Simulation summary

1. LaIn₂Ge (P4mm, #99): DFT-r2SCAN plasma frequency 3.69 eV, rms Fermi velocity 6.72 ×10⁵ m/s, resistivity times mean free path 25.0 ×10⁻¹⁶ Ω m², lowest plasma frequency 2.37 eV, highest plasma frequency 4.20 eV, resistivity times mean free path along best axis 19.9 ×10⁻¹⁶ Ω m²